First-principles data

α-alumina, Mg-for-Al substitution next to a H interstitial defect, charge -1, spin 1/2, about C3 symmetry, nucleus: Al with 6 O at 1.88 to 1.97 Å and 1 H at 1.91 Å, 1.91 Å from the atom with the most spin / r2SCAN on HSE06 geometries (remark: this charge is never the stable one; the isotropic part lacks core polarization) / isotropic ²⁷Al hyperfine coupling a: -29.6 MHz / axial ²⁷Al hyperfine coupling b (A∥ = a + 2b): 2.95 MHz